Simulation summary

crystal, case, theory, remark, IR band intensity per simulation cell (electric field along the surface normal) [km/mol]
α-cristobalite SiO2(101) with 4.9 single silanols per nm², "band of the bend of OH bonded to Si (mixed with the Si-O stretch of OH bonded to Si; motion of the slab's own bonds; 2 modes per cell) at the reacting site before the step O-H* + Mo(NtBu)2(NMe2)2 → O-Mo(NtBu)2(NMe2)* + HNMe2, 1.6 nm² cell", DFT-PBEsol, not checked against measurements, 17